DFT results

We ran DFT (r2SCAN) on IrNbTiV in F-43m and found that its volume is 14.9 Å³ per atom.